DFT results

- ScGa2Al3N6 [Cm]: PBE (remark: doubtful) harmonic mean of the directional hole effective masses 0.826 m_e
- TlI-type SSn, uniaxial strain ∥ [001]: +2.4%, transverse dimensions constant: rev-vdW-DF2 harmonic mean of the directional hole effective masses 0.134 m_e, energy relative to the unstrained structure 3.420 meV atom⁻¹, uniaxial stress (tension positive) 1.945 GPa; vs observed: unstrained SSn (orthorhombic, Pnma): hole mass 0.95 m_e (density-of-states)
- Cd2SSe [Pmn21, No. 31], (001) in-plane biaxial strain of +1.5%: revPBE harmonic mean of the directional hole effective masses 0.248 m_e, energy relative to the unstrained structure 1.506 meV atom⁻¹, average of the two in-plane principal stresses (tension taken as positive) 0.570 GPa
- TiYAl2O6 [Imm2]: PBE (remark: doubtful) harmonic mean of the directional hole effective masses 3.617 m_e